DFT results

Within PET-MAD-S 1.6 (machine-learned potential), BaIrSn (P4/nmm) is found to have an elastic stiffness c44 of 22.26 GPa, a Hill-averaged Poisson ratio of 0.249, a longitudinal wave velocity of the polycrystalline aggregate of 2.713 km s⁻¹, a polycrystalline shear wave velocity of 1.568 km s⁻¹ and a θ$_D$ from elastic constants of 169.4 K.
Pd$_2$AgSn (P4/mmm) was studied in MACE-MPA-0 (machine-learned potential), where its elastic stiffness c44 equals 38.85 GPa, its Hill-averaged Poisson ratio equals 0.352, its longitudinal wave velocity of the polycrystalline aggregate equals 3.823 km s⁻¹, its polycrystalline shear wave velocity equals 1.828 km s⁻¹ and its θ$_D$ from elastic constants equals 235.8 K.
Within r²SCAN, GdSH (P-6m2) is found to have an elastic stiffness c44 of 62.07 GPa, a highest spin magnetic moment among all atomic sites of 6.777 μ_B, a Hill-averaged Poisson ratio of 0.203, a longitudinal wave velocity of the polycrystalline aggregate of 5.290 km s⁻¹, a polycrystalline shear wave velocity of 3.231 km s⁻¹ and a θ$_D$ from elastic constants of 424.4 K.
Within EAM (force field), PtNi$_3$ (I4/mmm) is found to have an elastic stiffness c44 of 103.8 GPa, a Hill-averaged Poisson ratio of 0.350, a longitudinal wave velocity of the polycrystalline aggregate of 4.739 km s⁻¹, a polycrystalline shear wave velocity of 2.276 km s⁻¹ and a θ$_D$ from elastic constants of 338.0 K.
Ta$_2$IrO$_6$ (P-3m1) (lattice parameters set to Ru$_2$IrO$_6$ values) was studied in SevenNet-l3i5 (machine-learned potential), where its elastic stiffness c44 equals 118.8 GPa, its Hill-averaged Poisson ratio equals 0.401, its longitudinal wave velocity of the polycrystalline aggregate equals 6.037 km s⁻¹, its polycrystalline shear wave velocity equals 2.452 km s⁻¹ and its θ$_D$ from elastic constants equals 388.3 K.
Within CHGNet 0.3.0 (machine-learned potential), Gd2CrO6 (I-42m) is found to have an elastic stiffness c44 of 0.44 GPa and a Hill-averaged Poisson ratio of 0.449.
Within GGA-PBEsol, Pb4STe3 (R3m) is found to have an elastic stiffness c44 of 32.55 GPa, a Hill-averaged Poisson ratio of 0.273, a longitudinal wave velocity of the polycrystalline aggregate of 2.833 km s⁻¹, a polycrystalline shear wave velocity of 1.583 km s⁻¹ and a θ$_D$ from elastic constants of 164.6 K.
Within GGA-PBEsol, Sc$_3$Sn (Pm-3m) is found to have an elastic stiffness c44 of 43.44 GPa, a Hill-averaged Poisson ratio of 0.296, a longitudinal wave velocity of the polycrystalline aggregate of 4.880 km s⁻¹, a polycrystalline shear wave velocity of 2.627 km s⁻¹ and a θ$_D$ from elastic constants of 312.1 K.
Within MACE-MPA-0 (machine-learned potential), ZrAu6Al (P4/mmm) is found to have an elastic stiffness c44 of 19.66 GPa, a Hill-averaged Poisson ratio of 0.447, a longitudinal wave velocity of the polycrystalline aggregate of 3.131 km s⁻¹, a polycrystalline shear wave velocity of 0.971 km s⁻¹ and a θ$_D$ from elastic constants of 125.5 K.
Within PET-MAD-S 1.6 (machine-learned potential), Sc$_3$Al$_2$N$_5$ (I-4m2) is found to have an elastic stiffness c44 of 75.60 GPa, a Hill-averaged Poisson ratio of 0.325, a longitudinal wave velocity of the polycrystalline aggregate of 8.568 km s⁻¹, a polycrystalline shear wave velocity of 4.362 km s⁻¹ and a θ$_D$ from elastic constants of 623.6 K.
TlLi$_2$BiCl$_6$ (R-3) was studied in SevenNet-0 (machine-learned potential), where its elastic stiffness c44 equals 5.49 GPa, its Hill-averaged Poisson ratio equals 0.313, its longitudinal wave velocity of the polycrystalline aggregate equals 2.685 km s⁻¹, its polycrystalline shear wave velocity equals 1.400 km s⁻¹ and its θ$_D$ from elastic constants equals 150.4 K.
Ca2VInAl2S8 (P-42m) was studied in r²SCAN, where its elastic stiffness c44 equals 13.18 GPa, its highest spin magnetic moment among all atomic sites equals 1.811 μ_B, its Hill-averaged Poisson ratio equals 0.296, its longitudinal wave velocity of the polycrystalline aggregate equals 4.838 km s⁻¹, its polycrystalline shear wave velocity equals 2.603 km s⁻¹ and its θ$_D$ from elastic constants equals 303.9 K.
Within HISS, LaNiO$_6$Cl (P312) (remark: not the ground state) is found to have an elastic stiffness c44 of 64.77 GPa, a highest spin magnetic moment among all atomic sites of 1.738 μ_B, a Hill-averaged Poisson ratio of 0.325, a longitudinal wave velocity of the polycrystalline aggregate of 6.833 km s⁻¹, a polycrystalline shear wave velocity of 3.481 km s⁻¹ and a θ$_D$ from elastic constants of 512.7 K.
CoPd$_7$ (Fm-3m) (lattice parameters set to CoFe$_7$ values) was studied in r²SCAN, where its elastic stiffness c44 equals 211.5 GPa, its highest spin magnetic moment among all atomic sites equals 2.199 μ_B, its Hill-averaged Poisson ratio equals 0.368, its longitudinal wave velocity of the polycrystalline aggregate equals 6.906 km s⁻¹, its polycrystalline shear wave velocity equals 3.157 km s⁻¹ and its θ$_D$ from elastic constants equals 463.6 K.
Within PET-OMat-S (machine-learned potential), Li2MnCl4 (I-4) is found to have an elastic stiffness c44 of 7.80 GPa and a Hill-averaged Poisson ratio of 0.296.
Within PET-OMat-S (machine-learned potential), Al$_3$NiPt (P3m1) is found to have an elastic stiffness c44 of 78.97 GPa, a Hill-averaged Poisson ratio of 0.269, a longitudinal wave velocity of the polycrystalline aggregate of 5.726 km s⁻¹, a polycrystalline shear wave velocity of 3.217 km s⁻¹ and a θ$_D$ from elastic constants of 431.2 K.